Calculated properties

- Ti5Si3 [P63/mcm], dissolved Ge, rich limits set by the pure elements or spontaneous vacancies, ignoring other compounds: r2SCAN (remark: this method missed its lab check; this route is in doubt) equilibrium activation energy for diffusion by the Ti vacancy mechanism, relative to its most stable site (Ti-rich limit) 9.35 eV, equilibrium activation energy for diffusion by the Ti vacancy mechanism, relative to its most stable site (Si-rich limit) 4.82 eV